Calculated properties

PET-OMAD-S (machine-learned potential) run on GeSiO₄(001) surface in P2₁/c, no. 14, d_slab = 4.7 Å finished: surface energy per unit area = 1.04 J/m^2
PBE run on PbCdTe₂(10-10) surface in R-3m, no. 166, d_slab = 7.8 Å finished: surface energy per unit area = 0.22 J/m^2
PBEsol run on CaC2-II in C2/c, (010) surface, 8.2 Å film finished: surface energy per unit area = 0.92 J/m^2
vdW-DF run on tantalum pentoxide (Ta₂O₅) in Cmmm, no. 65, (010) facet, d_slab = 6.5 Å (remark: doubtful: it includes the strain energy of another functional's geometry) finished: surface energy per unit area = 0.66 J/m^2
PBE run on Hf₂Ta₃C₅(010) surface in Immm, no. 71, d_slab = 4.5 Å (remark: doubtful: it includes the strain energy of another functional's geometry) finished: surface energy per unit area = 1.86 J/m^2
PET-OMat-S (machine-learned potential) run on VTaC₂(10-10) surface in R-3m, no. 166, d_slab = 3.6 Å finished: surface energy per unit area = 2.57 J/m^2
PBE run on W₂Si₃Ge(010) surface in Amm2, no. 38, d_slab = 9.2 Å finished: surface energy per unit area = 2.05 J/m^2
MACE-MPA-0 (machine-learned potential) run on YLuO₃(11-20) surface in P3m1, no. 156, d_slab = 3.6 Å finished: surface energy per unit area = 1.26 J/m^2
PBE run on Hf₃WO₈(100) surface in Cmmm, no. 65, d_slab = 10.2 Å finished: surface energy per unit area = 1.12 J/m^2
PBEsol run on TaGa3 in I4/mmm, (100) surface, 7.6 Å film finished: surface energy per unit area = 1.70 J/m^2
PBE run on Al₅As₂Sb₃(100) surface in I-4m2, no. 119, d_slab = 4.2 Å (remark: doubtful: it includes the strain energy of another functional's geometry) finished: surface energy per unit area = 0.49 J/m^2
r²SCAN run on FeTi₂S₄(001) surface in C2/m, no. 12, d_slab = 5.1 Å (remark: doubtful: it includes the strain energy of another functional's geometry) finished: surface energy per unit area = 1.63 J/m^2